First-principles data

- YCo₅P₃ (space group Pnma, No. 62): r²SCAN mean atoms-in-molecules (AIM) basin volume for Y 12.9 Å^3, mean atoms-in-molecules (AIM) basin volume for Co 10.6 Å^3, mean atoms-in-molecules (AIM) basin volume for P 14.2 Å^3
- Co₄Ni₁₅Pd (space group P4/mmm, No. 123): r²SCAN dNN(Co–Ni) 2.43 Å, dNN(Ni–Ni) 2.44 Å, dNN(Ni–Pd) 2.51 Å
- Mg₈Cu₂Au (space group C2/m, No. 12): r²SCAN B0 54 GPa
- Sr₂CoIr (space group R3m, No. 160): r2SCAN+rVV10 theoretical band gap with SOC 0.00 eV
- NaAgF₃ (space group P2₁/c, No. 14): r²SCAN m*h,b 4.5 mₑ, effective mass of holes at 13° to the ab-plane normal 4.7 mₑ, mh* (13° from a) 5.5 mₑ
- MgCoZn (space group Imma, No. 74): r²SCAN Co 3d orbital occupancy per atom 8.0, barycentre of the filled part of the Co 3d band referenced to the Fermi energy -2.06 eV, Zn 3d orbital occupancy per atom 10, barycentre of the filled part of the Zn 3d band referenced to the Fermi energy -7.52 eV
- ScRu₂Bi (space group Fm3̄m, No. 225): r²SCAN volume 16.9 Å3/atom
- AlTa₂O₆ (space group P4₂/mnm, No. 136): HSE06 maximum absolute local magnetic moment on Ta (atomic-sphere integration) 0.19 μB
- Pt3Ga2Sb (space group Cmcm): r²SCAN volume-normalised absorption cross-section of a small spherical particle in water over 400–700 nm 17 μm²/μm³, volume-normalised absorption cross-section of a small spherical particle in water over 700–1350 nm 6.1 μm²/μm³
- Ca2Sn3O8 (space group P63mc): r2SCAN shifted to the HSE06 gap long-wavelength refractive index 1.82, optical dielectric constant 3.32, index of refraction at 589 nm 1.85, birefringence Δn at long wavelengths 0.079, optical birefringence at 589 nm 0.083, Abbe number 37
- FeNi₂Rh₅ (space group I4/mmm, No. 139): r²SCAN volume 12.9 Å3/atom
- Ca₂Ag₆Al₃ (space group R3̄c, No. 167): r²SCAN average net Bader charge per Ca atom 1.45 e, average net Bader charge per Ag atom -0.99 e, average net Bader charge per Al atom 1.02 e
- Rb₃Mg₂SnCl₉ (space group P3̄m1, No. 164): r2SCAN+rVV10 Rb 4p orbital occupancy per atom 6.0, mean energy of the filled rubidium 4p states measured from the valence band edge -10.07 eV, Sn 5s orbital occupancy per atom 1.9, mean energy of the filled tin 5s states measured from the valence band edge -4.27 eV, Sn 5p orbital occupancy per atom 1.3, Cl 3p orbital occupancy per atom 5.7
- ZrBe₅ (space group P6/mmm, No. 191): r²SCAN imaginary part of the interband dielectric function at 3 eV 16, imaginary part of the interband dielectric function at 5 eV 7.1
- Nb₂Ni₉Al (space group P4/mmm, No. 123): r²SCAN theoretical band gap 0.00 eV
- AgAuZn₄ (space group F4̄3m, No. 216), 197Au Mössbauer spectrum: r²SCAN Au Mössbauer ΔEQ 0.00 mm/s
- RbNiAsBr₆ (space group P312, No. 149): HSE06 maximum absolute local magnetic moment on Ni (atomic-sphere integration) 1.66 μB
- La2Co2SnSi (space group P4mm): r²SCAN imaginary part of the interband dielectric function at 3 eV 12, imaginary part of the interband dielectric function at 5 eV 11
- B2 PrCd: r²SCAN Pr-5d N(EF) per eV per Pr atom 1.32, Cd-4d N(EF) per eV per Cd atom 0.012
- BaLaMg₄Pt₂ (space group Amm2, No. 38): r²SCAN intraband plasma frequency 3.13 eV, Fermi-surface rms average of vF 3.99 ×10⁵ m/s, electrical resistivity times electron MFP 21.8 ×10⁻¹⁶ Ω m², lowest plasma frequency ωp 2.36 eV, Drude plasma energy (maximum over directions) 3.89 eV, ρλ along the most favorable axis 14.6 ×10⁻¹⁶ Ω m²
- Mg₁₆Al₁₂Si (space group Cm, No. 8): r²SCAN Al-3p N(EF) per eV per Al atom 0.34, Si-3p N(EF) per eV per Si atom 0.40
- RbAgIBr6 (space group Imm2): r2SCAN+rVV10 shifted to the HSE06 gap theoretical absorption threshold measured from the band-gap energy 0.18 eV, threshold energy for direct absorption of 10 per micrometer 1.28 eV
- La₂PoO₂ (space group I4/mmm, No. 139): r2SCAN+SOC r2SCAN+SOC band gap 1.53 eV
- InGa2Al2 (space group C2/m): r²SCAN reflectivity at 450 nm 80 %, reflectivity at 550 nm 79 %, reflectivity at 633 nm 78 %, reflectivity at 650 nm 78 %